DFT results

## AlB2-type TiB2, substitutional sulfur impurity at the boron site (SB), 1/16 substitution
rev-vdW-DF2 results
density of electronic states g(E) within roughly 0.4 eV on either side of the Fermi level: 0.281 states/eV per atom

## Cu1 Mo1 Ti6 in I4/mmm, neutral copper vacancy (VCu), supercell size: 32 atoms
optPBE-vdW results
density of electronic states g(E) within roughly 0.4 eV on either side of the Fermi level: 1.306 states/eV per atom

## C1 Si3 Sn2 in Cm
PBEsol results
density of electronic states g(E) within roughly 0.4 eV on either side of the Fermi level: 0.114 states/eV per atom

## P1 V3 in I-4, neutral interstitial hydrogen (H(i)), supercell size: 32 atoms
r2SCAN results
density of electronic states g(E) within roughly 0.4 eV on either side of the Fermi level: 0.755 states/eV per atom